Simulation summary

crystal & symmetry & theory & shear modulus [GPa] & Young's modulus [GPa] & Poisson ratio & density [g/cm³] & hydrostatic bulk modulus [GPa] & universal anisotropy index \\
\hline
monoclinic Zr$_{2}$Ti$_{2}$Co & C2/m, no. 12 & r²SCAN & 35.2 & 95.1 & 0.35 & 6.13 & 107 & 0.55 \\
monoclinic KMoP$_{2}$O$_{7}$ & P2$_{1}$/c, no. 14 & r2SCAN+U & 34.8 & 85.4 & 0.23 & 3.30 & 50.5 & 1.7 \\
hexagonal Hf$_{4}$GaC$_{2}$As & P$\bar{6}$m2, no. 187 & r²SCAN & 107 & 262 & 0.23 & 11.4 & 161 & 0.08 \\
Ca2MgRh3 & P63/mmc & r²SCAN & 30.0 & 81.7 & 0.36 & 6.18 & 97.6 & 1.3 \\
tetragonal Sc$_{2}$ZrAlC & P4/mmm, no. 123 & r²SCAN & 96.1 & 227 & 0.18 & 4.02 & 118 & 0.09 \\
Hf2Pd3Pt3 & Pmmm & r²SCAN & 106 & 274 & 0.30 & 16.4 & 223 & 0.21 \\
rhombohedral SrCu$_{2}$In & R$\bar{3}$m, no. 166 & r²SCAN & 23.8 & 61.9 & 0.30 & 5.91 & 48.6 & 1.7 \\
La2AgAuSi2 & P-6m2 & r²SCAN & 44.8 & 115 & 0.28 & 7.51 & 84.9 & 0.32 \\